Calculated properties

Within r2SCAN, the (110) surface of Sr3Ca2Ge2N6 (C2/c) is found to have a γ_surf of 0.96 J/m2.
Within r2SCAN, CaTi2O4 (Cmcm) is found to have a bulk modulus B of 195 GPa.
monoclinic BaSiC (P2) was studied in r2SCAN, where its net spin moment equals 0.00 Bohr magnetons per atom.
monoclinic strontium thorium tantalum oxide SrThTa2O8 (C2) was studied in r2SCAN, where its modulus of elasticity in shear equals 61 GPa and its modulus of elasticity equals 160 GPa.